crystal  symmetry  functional  result
Ag4Zn7Ga  P-3m1  r2SCAN  unscreened Drude plasma energy 7.81 eV; lowest bare plasma energy over all polarisations 7.60 eV; lowest plasmon frequency 10.23 eV; −Re(ε)/Im(ε) at a wavelength of 633 nm 1.6; solar absorptance αs (opaque) 15 %; light transmittance τv of a 10 nm layer 19 %
intermetallic Ca2Cu4AgGa3  #115  r2SCAN  unscreened Drude plasma energy 5.89 eV; lowest bare plasma energy over all polarisations 4.94 eV; lowest plasmon frequency 12.00 eV; −Re(ε)/Im(ε) at a wavelength of 633 nm 1.6; solar absorptance αs (opaque) 24 %; light transmittance τv of a 10 nm layer 38 %
intermetallic CaLaCuAu  #216  r2SCAN  unscreened Drude plasma energy 4.55 eV; lowest plasmon frequency 10.43 eV; −Re(ε)/Im(ε) at a wavelength of 633 nm 0.18; solar absorptance αs (opaque) 41 %; light transmittance τv of a 10 nm layer 42 %; average imaginary part of the interband relative permittivity (800–2500 nm) 28
ordered Hf0.5Ti2.5Mn2  #123  r2SCAN  unscreened Drude plasma energy 3.99 eV; lowest bare plasma energy over all polarisations 2.22 eV; lowest plasmon frequency 9.58 eV; solar absorptance αs (opaque) 42 %; light transmittance τv of a 10 nm layer 26 %; spectral width of the hyperbolic regime 0.00 eV
intermetallic La5Zn2Ga5  #12  r2SCAN  unscreened Drude plasma energy 2.45 eV; lowest bare plasma energy over all polarisations 2.10 eV; lowest plasmon frequency 12.59 eV; −Re(ε)/Im(ε) at a wavelength of 633 nm 0.01; solar absorptance αs (opaque) 42 %; light transmittance τv of a 10 nm layer 25 %
intermetallic WNi2Rh3  #65  r2SCAN  unscreened Drude plasma energy 4.68 eV; lowest bare plasma energy over all polarisations 4.16 eV; −Re(ε)/Im(ε) at a wavelength of 633 nm 0.15; solar absorptance αs (opaque) 32 %; light transmittance τv of a 10 nm layer 10 %; spectral width of the hyperbolic regime 0.00 eV
intermetallic MgAu2Ga2  #194  r2SCAN  unscreened Drude plasma energy 7.42 eV; lowest bare plasma energy over all polarisations 7.12 eV; lowest plasmon frequency 9.30 eV; −Re(ε)/Im(ε) at a wavelength of 633 nm 1.0; solar absorptance αs (opaque) 23 %; light transmittance τv of a 10 nm layer 26 %
lanthanum rhodium iridium germanide (La2RhIrGe4)  #38  r2SCAN  unscreened Drude plasma energy 4.55 eV; lowest bare plasma energy over all polarisations 2.36 eV; lowest plasmon frequency 15.17 eV; −Re(ε)/Im(ε) at a wavelength of 633 nm 0.01; solar absorptance αs (opaque) 46 %; light transmittance τv of a 10 nm layer 34 %